NaAlSiO4 (space group C2, no. 5) by revTPSS (remark: doubtful) => hole mass (harmonic mean over directions) 7.783 m_e